According to HSE06+D3(BJ), wurtzite mercury(II) sulfide (remark: doubtful: it includes the strain energy of another functional's geometry) has an E − EZB of 2.77 meV/atom.